{"formula": "tantalum carbide (TaC)", "sg": "Fm-3m, #225", "case": "Cd diffusion via vacancies, C sublattice, paired with V_C, rich limits at the elemental references or the onset of spontaneous vacancy formation, other compounds not considered", "xc": "optB86b-vdW on r2SCAN geometries", "remark": "the same calculation in r2SCAN missed its lab check; diffusion in real samples may be far faster", "activation energy for diffusion including vacancy formation in the tantalum-rich limit [eV]": 3.03, "activation energy for diffusion including vacancy formation in the carbon-rich limit [eV]": 3.62}
{"formula": "titanium nitride (Ti2N)", "sg": "P42/mnm, #136", "case": "Zr diffusion via vacancies, Ti sublattice, paired with V_Ti, rich limits at the elemental references or the onset of spontaneous vacancy formation, other compounds not considered", "xc": "PBEsol on r2SCAN geometries", "remark": "the same calculation in r2SCAN missed its lab check; diffusion in real samples may be far faster", "activation energy for diffusion including vacancy formation in the titanium-rich limit [eV]": 6.30, "activation energy for diffusion including vacancy formation in the nitrogen-rich limit [eV]": 4.10}
{"formula": "Ni2Al3", "sg": "P-3m1", "case": "Rh migration by the vacancy mechanism, on Ni's site, paired with a vacancy of Ni, rich limits set by the pure elements or spontaneous vacancies, ignoring other compounds", "xc": "optB86b-vdW on r2SCAN geometries", "remark": "the same calculation in r2SCAN missed its lab check; diffusion in real samples may be far faster", "activation energy for diffusion including vacancy formation in the nickel-rich limit [eV]": 4.52, "activation energy for diffusion including vacancy formation in the aluminum-rich limit [eV]": 2.98}
{"formula": "hafnium nitride (HfN)", "sg": "Fm-3m, #225", "case": "Sn diffusion via vacancies, Hf sublattice, paired with V_Hf, rich limits at the elemental references or the onset of spontaneous vacancy formation, other compounds not considered", "xc": "RPBE on r2SCAN geometries", "remark": "the same calculation in r2SCAN missed its lab check; diffusion in real samples may be far faster", "activation energy for diffusion including vacancy formation in the hafnium-rich limit [eV]": 4.09, "activation energy for diffusion including vacancy formation in the nitrogen-rich limit [eV]": 3.33}
{"formula": "intermetallic NbAl3", "sg": "I4/mmm, #139", "case": "Pd diffusion via vacancies, Al sublattice, paired with V_Al, rich limits at the elemental references or the onset of spontaneous vacancy formation, other compounds not considered", "xc": "r2SCAN meta-GGA", "remark": "this method missed its lab check; diffusion in real samples may be far faster", "activation energy for diffusion including vacancy formation in the niobium-rich limit [eV]": 3.96, "activation energy for diffusion including vacancy formation in the aluminum-rich limit [eV]": 4.60}
{"formula": "intermetallic Ru2Al3", "sg": "I4/mmm, #139", "case": "La diffusion via vacancies, Ru sublattice, paired with V_Ru, rich limits at the elemental references or the onset of spontaneous vacancy formation, other compounds not considered", "xc": "r2SCAN meta-GGA", "remark": "this method missed its lab check; diffusion in real samples may be far faster", "activation energy for diffusion including vacancy formation in the ruthenium-rich limit [eV]": 5.00, "activation energy for diffusion including vacancy formation in the aluminum-rich limit [eV]": 3.08}
{"formula": "intermetallic ScAl", "sg": "Pm-3m, #221", "case": "La diffusion via vacancies, Sc sublattice, paired with V_Sc, rich limits at the elemental references or the onset of spontaneous vacancy formation, other compounds not considered", "xc": "RPBE on r2SCAN geometries", "remark": "the same calculation in r2SCAN missed its lab check; the whole cell distorts, so it may depend on the cell's size; may not be converged with the cell's size; an upper bound; diffusion in real samples may be far faster", "activation energy for diffusion including vacancy formation in the scandium-rich limit [eV]": 2.43, "activation energy for diffusion including vacancy formation in the aluminum-rich limit [eV]": 1.56}